Simulation summary

crystal	method	remark	single-path hopping rate in the most favourable direction at 25 °C [s⁻¹]	single-path hopping rate in the most favourable direction at 100 °C [s⁻¹]	single-path hopping rate in the most favourable direction at 250 °C [s⁻¹]	single-path hopping rate in the most favourable direction at 400 °C [s⁻¹]
Mo/Cu(100) (single adatom, 1.5% biaxial compression)	transition-state theory on r²SCAN+rVV10	not checked against measurements	480000	1.1e+07	3.8e+08	2.7e+09
isolated Cu adatom on a pseudomorphic Ag monolayer on Ru(0001)	transition-state theory on PBEsol with r²SCAN+rVV10's prefactor	not checked against measurements; the added element's arrangement is assumed; only a scale, as the barrier is under 3 kT	1.2e+11	2.1e+11	3.9e+11	5.6e+11